Task: estimate the r2SCAN result for vacancy-mediated migration of Mn in AlSc in Pm$\bar{3}$m (Al-site substitutional–vacancy pair, vacancy also on the Al site).
Answer: Q$_{Bader}$(Mn), lowest-energy state -0.89 e, Mn magnetic moment in the lowest-energy configuration 3.86 μB, relaxation volume in the lowest-energy state -0.9 Å3, closest Mn-Sc contact in the lowest-energy structure 2.90 angstrom and closest Mn-Al contact in the lowest-energy structure 3.30 angstrom

Task: estimate the r2SCAN result for vacancy-mediated migration of Mn in W$_2$C in P$\bar{3}$1m (W-site substitutional–vacancy pair, vacancy also on the W site).
Answer: net Bader charge of the Mn atom in the transition state 0.71 e, local magnetic moment on Mn in the transition state 2.81 μB, defect relaxation volume in the saddle-point configuration -5.5 Å3, closest Mn-C contact in the saddle-point configuration 2.02 angstrom and closest Mn-W contact in the saddle-point configuration 2.54 angstrom

Task: estimate the r2SCAN result for an extra Mn atom in organosilicate glass (SiCOH) with two methyl groups to three Si (charge +2, mean over cells' lowest sites) (remark: the glass is a bond-switching model).
Answer: Bader effective charge of Mn, positive for electron loss 1.57 e and N↑ − N↓ 5 μB

Task: estimate the r2SCAN result for cleavage through a sheet of Mn on Ir sites in the (111) plane of Ir in Fm-3m (3.91 Mn per nm² or 1 per 4 primitive cells of the plane, neutral cell, cut between atomic planes 2.22 Å apart, with Mn in the crystal before cleaving).
Answer: QTAIM atomic charge q(Mn) 1.04 e, minimum Mn-Ir distance 2.716 angstrom, local magnetic moment on Mn 3.53 μB and elongation along the sheet normal 0.01 angstrom

Q: What does r2SCAN give for Mn at an interstitial site (Mn$_{\mathrm{i}}$) in ZrSi$_2$ in Cmcm?
A: The QTAIM atomic charge q(Mn) is -0.67 e, the local magnetic moment on Mn is 0 μB, the relaxation volume is 10.5 Å3 and the minimum Mn-Si distance is 2.21 angstrom.